DFT results

According to HSE06 on r2SCAN geometries, an O atom (bonded to 2 In and 1 Zn; to 3 In and 1 Zn without the defect; 2.67 Å from the defect) at an O vacancy holding one H (charge -1; as H on metal; the missing O was bonded to 3 In; nearest metals In at 2.0 Å, In at 2.0 Å, In at 2.2 Å, In at 3.3 Å and In at 3.8 Å) in amorphous InZnO_x (In/Zn = 2/1) (remark: such values missed their lab check; a learned potential made the glass; the structure isn't a minimum in HSE06; it may ionize in a larger cell; metals trap two of the electrons, and in HSE06 such forms are almost never as stable as charge +1; includes a lasting rearrangement of the glass) has an electric quadrupole coupling constant C_Q of the O-17 nucleus of -3.11 MHz.

At the LAK on r2SCAN geometries level, an O atom (bonded to 1 In, 1 Ga and 1 Zn at 1.80 to 2.12 Å) in amorphous InGaZnO4 quenched at 270 K/ps (quenched structure 2, no defects) (remark: such values missed their lab check; a learned potential made the glass) shows an electric quadrupole coupling constant C_Q of the O-17 nucleus of 4.51 MHz.

According to HSE06 on r2SCAN geometries, an O atom (bonded to 3 Ga; 3.68 Å from the defect) at an O vacancy holding one H (charge +1; as H on metal; the missing O was bonded to 2 Ga and 2 Zn; nearest metals Ga at 1.9 Å, Zn at 2.0 Å, Zn at 2.3 Å, Ga at 2.4 Å and Ga at 3.2 Å) in amorphous GaZnO_x (Ga/Zn = 5/1) (remark: such values missed their lab check; a learned potential made the glass) has an electric quadrupole coupling constant C_Q of the O-17 nucleus of 6.14 MHz.

According to r²SCAN, an O atom (bonded to 2 In and 1 Ga at 1.83 to 2.12 Å) in a-InGaZnO (In:Ga:Zn = 2:2:1) (quenched structure 4, no defects) (remark: such values missed their lab check; a learned potential made the glass) has an electric quadrupole coupling constant C_Q of the O-17 nucleus of 6.05 MHz and an asymmetry parameter η of the electric field gradient tensor of 0.37.

At the r²SCAN level, an O atom (bonded to 1 In and 2 Ga at 1.82 to 2.18 Å) in a-InGaZnO (In:Ga:Zn = 2:3:1) (quenched structure 1, no defects) (remark: such values missed their lab check; a learned potential made the glass) shows an electric quadrupole coupling constant C_Q of the O-17 nucleus of 4.65 MHz and an asymmetry parameter η of the electric field gradient tensor of 0.56.

At the HSE06 on r2SCAN geometries level, an O atom (bonded to 2 In and 2 Zn at 1.92 to 2.24 Å) in a-InGaZnO (In:Ga:Zn = 1:1:2) (quenched structure 2, no defects) (remark: such values missed their lab check; a learned potential made the glass) shows an electric quadrupole coupling constant C_Q of the O-17 nucleus of -1.62 MHz.

According to r²SCAN, an O atom (bonded to 4 Zn; 2.56 Å from the defect) at interstitial H (charge -1; as H on metal; nearest metals Zn at 1.7 Å, Zn at 1.7 Å, Zn at 2.5 Å, Zn at 2.7 Å and Zn at 2.8 Å) in amorphous In-Zn oxide (In:Zn = 1:3) (remark: such values missed their lab check; a learned potential made the glass; usually not the lowest form at this charge) has an electric quadrupole coupling constant C_Q of the O-17 nucleus of 2.33 MHz and an asymmetry parameter η of the electric field gradient tensor of 0.30.

According to r2SCAN with semicore states, an O atom (bonded to 1 In and 3 Zn at 1.95 to 2.28 Å) in amorphous InZnO_x (In/Zn = 1/1) (quenched structure 4, no defects) (remark: such values missed their lab check; a learned potential made the glass) has an electric quadrupole coupling constant C_Q of the O-17 nucleus of -2.24 MHz.

According to LAK on r2SCAN geometries, an O atom (bonded to 4 In; 3.96 Å from the defect) at interstitial H (charge -1; as H on metal; nearest metals In at 1.9 Å, In at 2.1 Å, In at 2.9 Å, In at 3.2 Å and In at 3.7 Å) in a-InGaZnO (In:Ga:Zn = 3:1:1) (remark: such values missed their lab check; a learned potential made the glass; usually not the lowest form at this charge; includes a lasting rearrangement of the glass) has an electric quadrupole coupling constant C_Q of the O-17 nucleus of 2.71 MHz.

According to HSE06 on r2SCAN geometries, an O atom (bonded to 3 Ga; 3.97 Å from the defect) at an O vacancy (charge +2; the missing O was bonded to 3 Ga; nearest metals Ga at 2.0 Å, Ga at 2.2 Å, Ga at 2.3 Å, Ga at 3.2 Å and Ga at 3.9 Å) in amorphous In-Ga oxide (In:Ga = 1:5) (remark: such values missed their lab check; a learned potential made the glass) has an electric quadrupole coupling constant C_Q of the O-17 nucleus of 5.16 MHz.

According to LAK on r2SCAN geometries, an O atom (bonded to 4 In at 2.13 to 2.29 Å) in a-InGaZnO (In:Ga:Zn = 2:1:1) (quenched structure 3, no defects) (remark: such values missed their lab check; a learned potential made the glass) has an electric quadrupole coupling constant C_Q of the O-17 nucleus of -1.93 MHz.

According to HSE06 on r2SCAN geometries, an O atom (bonded to 2 Ga and 2 Zn; 2.97 Å from the defect) at an O vacancy holding two H (charge 0; as two H on metals; the missing O was bonded to 1 In, 1 Ga and 2 Zn; nearest metals Zn at 1.7 Å, Ga at 1.9 Å, Zn at 2.3 Å, In at 2.4 Å and Zn at 3.5 Å) in a-InGaZnO (In:Ga:Zn = 1:3:2) (remark: such values missed their lab check; a learned potential made the glass) has an electric quadrupole coupling constant C_Q of the O-17 nucleus of -2.57 MHz.

According to HSE06 on r2SCAN geometries, an O atom (bonded to 1 In and 2 Ga at 1.82 to 2.06 Å) in amorphous InGaO_x (In/Ga = 1/1) (quenched structure 4, no defects) (remark: such values missed their lab check; a learned potential made the glass) has an electric quadrupole coupling constant C_Q of the O-17 nucleus of 6.23 MHz.

At the HSE06 on r2SCAN geometries level, an O atom (bonded to 3 In and 1 Zn; 2.26 Å from the defect) at interstitial H (charge -1; as a hydroxyl; nearest metals In at 2.4 Å, In at 2.7 Å, In at 2.7 Å, In at 2.7 Å and In at 2.8 Å) in amorphous In-Zn oxide (In:Zn = 5:1) (remark: such values missed their lab check; a learned potential made the glass; it may ionize in a larger cell; metals trap two of the electrons, and in HSE06 such forms are almost never as stable as charge +1; the sign means little, as η is near 1) shows an electric quadrupole coupling constant C_Q of the O-17 nucleus of 2.12 MHz.

At the r²SCAN level, an O atom (bonded to 3 Ga; 3.17 Å from the defect) at interstitial H (charge -1; as a hydroxyl; nearest metals Ga at 2.4 Å, Zn at 2.4 Å, Ga at 2.7 Å, Ga at 2.8 Å and Ga at 2.8 Å) in amorphous GaZnO_x (Ga/Zn = 1/1) (remark: such values missed their lab check; a learned potential made the glass; metals trap two of the electrons, and in HSE06 such forms are almost never as stable as charge +1; includes a lasting rearrangement of the glass) shows an electric quadrupole coupling constant C_Q of the O-17 nucleus of 5.10 MHz and an asymmetry parameter η of the electric field gradient tensor of 0.39.

At the r²SCAN level, an O atom (of a hydroxyl; neighbours Ga at 1.86 Å (which has 5 O), In at 2.14 Å (6 O), In at 2.61 Å (4 O); H at 1.006 Å; 1.01 Å from the defect) at interstitial H (charge -1; as a hydroxyl; nearest metals Ga at 2.3 Å, In at 2.4 Å, Ga at 2.6 Å, Zn at 2.6 Å and In at 2.6 Å) in a-InGaZnO (In:Ga:Zn = 1:2:1) (remark: such values missed their lab check; a learned potential made the glass; metals trap two of the electrons, and in HSE06 such forms are almost never as stable as charge +1; includes a lasting rearrangement of the glass) shows an electric quadrupole coupling constant C_Q of the O-17 nucleus of 4.39 MHz and an asymmetry parameter η of the electric field gradient tensor of 0.67.